Computed values

compound & space group & system & method & remark & result \\
\hline
amorphous indium zinc oxide with an atomic In:Zn ratio of 1:1 & - & O atom (bonded to 3 Zn; 3.59 Å from the defect) at an O vacancy (charge +2; the missing O was bonded to 2 In and 1 Zn; nearest metals In at 2.0 Å, In at 2.1 Å, Zn at 2.8 Å, Zn at 3.3 Å and Zn at 3.5 Å) & HSE06 on r2SCAN geometries & such values missed their lab check; a learned potential made the glass & ¹⁷O NMR quadrupolar coupling parameter C_Q 4.00 MHz \\
gaseous La(SMe)3 & - & name: tris(methanethiolato)lanthanum & ωB97X-D3(BJ) & - & Hirshfeld charge of the lanthanum atom 0.74 e; Hirshfeld charge on each methanethiolato ligand -0.25 e \\
EtCpH/Ru(101̄1) & - & EtCpH: 1-ethylcyclopentadiene & rev-vdW-DF2 & this method missed its lab check on binding energies & free energy of adsorption with harmonic vibrational contributions at 200 °C and 10 Pa -1.50 eV; free energy of adsorption with harmonic vibrational contributions at 300 °C and 10 Pa -1.19 eV; free energy of adsorption with harmonic vibrational contributions at 400 °C and 10 Pa -0.89 eV \\
rhombohedral barium metatitanate & - & copper in an interstitial position & r2SCAN with HSE06 band edges & a further charge may be stable; a lower state may be missing & most positive stable charge state 3 e; lower limit of the stable charge states 0.00 e \\
isolated slab with 6 metal-atom layers built from bulk P21/c ZrO₂ in the (001) orientation & - & O-to-N exchange at 3:2, 1× per face per 27 Å² cell & one-shot HSE06 on r2SCAN+rVV10 orbitals and geometries & not checked against measurements; the k-mesh can miss a band edge & E_vac − E_CBM(bulk) averaged over both faces 3.32 eV \\
the MnP-type NiSi(010) / 12.3 N atoms per nm² / MnP-type NiSi(010) junction & - & listed from the bottom up, close-packed rows parallel & RPBE & the same calculation in r2SCAN missed its lab check; an idealized interface; the parted faces rebuild; a lower structure may exist & W_sep (weakest cleavage plane) 1.32 J m⁻² \\
trisilicon tetranitride & #176 & structure type β-Si₃N₄, tensile axis ∥ [101̄0], other σ_ij = 0 & DFT (PBEsol) & - & true stress σ at a tensile strain of 22.5% 59.9 GPa; true stress σ at a tensile strain of 23.1% 59.8 GPa; true stress σ at a tensile strain of 23.8% 19.4 GPa \\
gaseous SO2Br2 & - & name: dibromodioxosulfur & binary-encounter-Bethe (BEB) theory on Hartree-Fock orbitals with an ωB97M-V threshold & not checked against measurements & total electron ionization cross section at 12 eV 0.0769 Å²; total electron ionization cross section at 15 eV 1.09 Å²; total electron ionization cross section at 20 eV 3.54 Å²; total electron ionization cross section at 30 eV 7.29 Å²; total electron ionization cross section at 50 eV 10.6 Å²; total electron ionization cross section at 70 eV 11.5 Å² \\